{"compound": "quartz (silicon(IV) oxide)", "space_group": "P3_221", "system": "C_O, charge -1, spin 1/2, about C1 symmetry, nucleus: O with 2 Si at 1.61 to 1.66 Å, 2.77 Å from the atom with the most spin", "method": "DD-PBE0 on HSE06 geometries", "isotropic ¹⁷O hyperfine coupling a [MHz]": -3.47, "axial ¹⁷O hyperfine coupling b (A∥ = a + 2b) [MHz]": -2.59, "quadrupole coupling eQVzz/h of ¹⁷O [MHz]": -4.90, "net spin on the atom (in its Voronoi cell) [electrons]": 0.013}
{"compound": "wet-etch step in which aqueous NH2O⁻ breaks the Si-O bond of the SiO2 cluster model SiF3-OSi(OH)3", "system": "3 extra explicit H2O, [etchant] = 1 M, associative pathway", "method": "r2SCAN-D4/SMD//B3LYP-D4", "remark": "this method missed its lab check", "Gibbs energy barrier at 25 °C (largest rise from the reactants or any minimum reached first, even off the path) [kJ/mol]": 51.4, "log10 of the Eyring rate per bond in s⁻¹ (25 °C, 1 mol/L of etchant)": 3.8}